First-principles data

DFT-r2SCAN gives MgHfP2 in No. 166 a mean Mg Bader volume of 5.8 Å³, a mean Hf Bader volume of 13.1 Å³ and a mean P Bader volume of 28.0 Å³.
DFT-r2SCAN gives LaAgPb in No. 186 an electric field gradient Vzz at La of -0.07 ×10²¹ V/m², an EFG asymmetry parameter η at the La site of 0.00, a magnitude of CQ(La) of 0.349 MHz, a frequency of the uppermost La NQR line of 0.075 MHz, an electric field gradient Vzz at Ag of 3.73 ×10²¹ V/m² and an EFG asymmetry parameter η at the Ag site of 0.00.
r2SCAN+U gives Mg30CrVO32 in P4/mmm an electron eff. mass (ab plane) of 10 m_e and an effective electron mass in the c direction of 1.1 m_e.
DFT-r2SCAN gives TaNbIr2 in No. 123 a mean Ta Bader volume of 12.7 Å³, a mean Nb Bader volume of 12.8 Å³ and a mean Ir Bader volume of 19.0 Å³.
r2SCAN+rVV10 gives La8Sb5As in I-4 an average Bader charge of La of 1.32 e, an average Bader charge of Sb of -1.74 e and an average Bader charge of As of -1.83 e.
r2SCAN+rVV10 predicts that HgTlAt in No. 129 has an electron eff. mass (ab plane) of 0.19 m_e and an effective electron mass in the c direction of 0.14 m_e.
r2SCAN+rVV10 gives BaCuCmTe3 in No. 63 a stiffness coefficient c11 of 82.8 GPa, a stiffness coefficient c12 of 30.3 GPa, a stiffness coefficient c13 of 16.2 GPa, a stiffness coefficient c22 of 55.5 GPa, a stiffness coefficient c23 of 26.3 GPa and a stiffness coefficient c33 of 80.5 GPa.
DFT-r2SCAN predicts that CaIr2In3 in No. 63 has a volume per atom of 21.1 Å^3/atom.